Calculated properties

ScInN2 [R-3m, rhombohedral] by RPBE -> calculated min. direct gap 2.154 eV
Sn3Ge [C2/m, monoclinic] by SevenNet-0 (machine-learned potential) (remark: doubtful: it relaxed to a cell whose proportions differ from the given one's by over 8%) -> E_form 0.09 eV atom⁻¹
TaWMoN3 [P3m1, trigonal] by GGA-PBE -> calculated electronic band gap 0.00 eV
AlIn5As6 [Cm, monoclinic], -2% uniaxial deformation along [010] by PBE+D3(BJ) -> ΔE vs. the undeformed cell 2.481 meV per atom, uniaxial stress (tension positive) -1.494 GPa
FeCoS2 [Imm2, orthorhombic] by GGA-PBE (remark: doubtful: it includes the strain energy of another functional's geometry) -> E_form -0.26 eV atom⁻¹
Sn2Zr3CGe4 [Imm2, orthorhombic] by r²SCAN -> volume 25.7 Å^3/atom
Sb2S3 [P-3m1, trigonal] by PBE+D3(BJ) -> compression modulus 37 GPa; vs observed: Sb2S3 (Pnma): bulk modulus = 26.9 GPa
Bi2In2SeTe5, 2D form by GGA-PBEsol (remark: doubtful) -> effective mass of electrons 0.31 mₑ
Ba2CaWS6 [I4/m, tetragonal], -3% (001) biaxial strain by GGA-PBEsol -> strain along the (001) plane normal 2.281 %
Fe5Ni [Cmmm, orthorhombic], -1.5% (001) biaxial strain by GGA-PBE -> DOS within ~0.2 eV of EF 0.877 states/eV per atom, spin polarisation near the Fermi level -49.66 %, maximum site-projected spin moment 2.602 μ_B, ΔE vs. the undeformed cell 6.076 meV per atom, mean biaxial stress (tension positive) -5.300 GPa
TiZrN2 [P4/mmm], at 8 GPa by r²SCAN -> volume 10.7 Å^3/atom
GaLuO3 [R3c, rhombohedral] by LDA (remark: doubtful) -> hole effective mass mh* harmonically averaged over directions 3.990 mₑ
PbTiO2Te [I4mm, tetragonal], pressurized to 10 GPa by GGA-PBE -> volume 16.5 Å^3/atom
Sn3Si2Ge5 [R3m], +1.6% uniaxial strain along [0001] by GGA-PBE -> mean strain normal to the load axis -0.289 %
NaMnBi [P4/nmm, tetragonal], +1.5% (110) biaxial strain by GGA-PBE -> hole effective mass mh* harmonically averaged over directions 0.238 mₑ, maximum site-projected spin moment 3.732 μ_B, ΔE vs. the undeformed cell 1.588 meV per atom, mean biaxial stress (tension positive) 0.710 GPa; vs observed: unstrained NaMnBi (PbFCl type, P4/nmm): ordered moment = 4.58 μB (for Mn, extrapolated to 0 K)
W2SSe3 [P3m1, trigonal] by HSE06@PBE -> calculated electronic band gap 1.35 eV